Calculated properties

Q: What does r2SCAN meta-GGA give for Ta4NbWCN5 [Pm] (remark: doubtful: it includes the strain energy of another functional's geometry)?
A: The energy of mixing ΔE_mix (reference states: Ta4Nb2CN5 and Ta4W2CN5, both in space group Pm) is -41.76 meV/atom.